Simulation summary

Formula & Space group & Method & E$_f$ [eV per atom] \\
\hline
BaPdCuAl$_5$ intermetallic & #44 & r²SCAN & -0.47 \\
Sr$_4$PI$_5$ & #12 & r2SCAN+rVV10 & -1.84 \\